With r²SCAN shifted to the HSE06 gap, we obtain for Tb2Ba3O5Cl2 (I4/mmm) (remark: 4f levels left out) a direct-transition absorption onset at α = 1 × 10⁴ cm⁻¹ of 5.77 eV, a calculated blueshift of the absorption onset from the bandgap of 0.77 eV, a direct-transition absorption onset at α = 10 × 10⁴ cm⁻¹ of 6.26 eV, a direct-transition absorption coefficient α(589 nm) of 0.00 per μm and an ideal solar cell efficiency for a 0.5 μm thick absorber with direct absorption only of 0.0 %.
Calculations on Cu2BiNaF8 (I422) with r²SCAN shifted to the HSE06 gap yield a direct-transition absorption onset at α = 1 × 10⁴ cm⁻¹ of 5.06 eV, a calculated blueshift of the absorption onset from the bandgap of 0.19 eV, a direct-transition absorption onset at α = 10 × 10⁴ cm⁻¹ of 5.15 eV, a direct-transition absorption coefficient α(589 nm) of 0.00 per μm and an ideal solar cell efficiency for a 0.5 μm thick absorber with direct absorption only of 0.0 %.
With r²SCAN+rVV10 shifted to the HSE06 gap, we obtain for Mg3Se2S (Cc) a direct-transition absorption onset at α = 1 × 10⁴ cm⁻¹ of 3.90 eV, a calculated blueshift of the absorption onset from the bandgap of 0.05 eV, a direct-transition absorption onset at α = 10 × 10⁴ cm⁻¹ of 4.90 eV, a direct-transition absorption coefficient α(589 nm) of 0.00 per μm and an ideal solar cell efficiency for a 0.5 μm thick absorber with direct absorption only of 0.1 %.
With r²SCAN shifted to the HSE06 gap, we obtain for KNb3O6(SeO3)2 (Pbcm) a direct-transition absorption onset at α = 1 × 10⁴ cm⁻¹ of 4.11 eV, a calculated blueshift of the absorption onset from the bandgap of 0.29 eV, a direct-transition absorption onset at α = 10 × 10⁴ cm⁻¹ of 4.71 eV, a direct-transition absorption coefficient α(589 nm) of 0.00 per μm and an ideal solar cell efficiency for a 0.5 μm thick absorber with direct absorption only of 0.0 %.